Computed values

- weberite-type La3TaO7 [Cmcm]: DFT-PBEsol hole mass (harmonic mean over directions) 2.106 m_e
- ScPdSn2 [P4/nmm]: PET-OMat-S (machine-learned potential) lowest optical phonon at the zone centre (negative if imaginary) 44.28 cm⁻¹
- TlPdF3 [Pm-3m]: DFT-PBEsol bulk modulus 84 GPa
- Ba3SrTaNbO9 [P3m1], +3% biaxial strain in (0001), no Poisson relaxation: GW (G₀W₀@HSE06) computed smallest direct gap 5.230 eV
- Ta6CrOsRu4 [Immm], at 1.5 gigapascals: DFT-r2SCAN lattice constant a 4.382 Å, lattice constant b 6.406 Å, lattice constant c 13.21 Å, density 15.51 g/cm³, mean distance to the nearest neighbour 2.685 Å, shortest distance from Ru to its first shell of neighbours 2.692 Å
- CuZnGaO3 [P3m1], at the lattice parameters of CuZnAlO3: r²SCAN+D3(BJ) density of states within about 0.2 eV of the Fermi level 0.597 states/eV per atom
- ordered Mg0.5Zn0.5S [Pmc2_1], -2.4% [010] uniaxial strain: DFT-HSE06 computed smallest direct gap 3.779 eV, hole mass (harmonic mean over directions) 0.656 m_e, energy relative to the unstrained cell 2.908 meV/atom, uniaxial stress, positive in tension -1.713 GPa
- MnCu2TeO6 [R3]: AM05 magnetic moment 0.29 μB/atom
- Ge2Cd2S3Te [Cm]: GAM (remark: doubtful: it includes the strain energy of another functional's geometry) formation energy -0.10 eV/atom
- Ru6BSi2 [P-62m]: DFT-HSE06 (remark: doubtful: the cell is unstable against strain in DFT) elastic constant C11 311.4 GPa, elastic constant C12 423.8 GPa, elastic constant C13 191.9 GPa, elastic constant C33 542.2 GPa, elastic constant C44 178.2 GPa
- Fe4Sb5O13 [P-1]: vdW-DF2 (remark: not the ground state; doubtful: it includes the strain energy of another functional's geometry) formation energy -1.37 eV/atom
- ordered CdSe0.125Te0.875 [Pmm2]: Stillinger-Weber (force field) volume 33.1 Å³/atom
- Ba2IrCrO6 [Fm-3m]: PBE+U lattice constant a 8.072 Å
- 4H-GeC [P6_3mc], -4.5% [0001] uniaxial strain: DFT-PBEsol volume 11.5 Å³/atom
- Pt2Pb3 [P-3m1], at the lattice parameters of Pt2In3: DFT-HSE06 computed band gap 0.00 eV
- V2NiRh [Cmcm], +3% uniaxial strain along [100]: DFT-r2SCAN longest distance from V to its first shell of neighbours 2.652 Å, mean transverse strain -1.227 %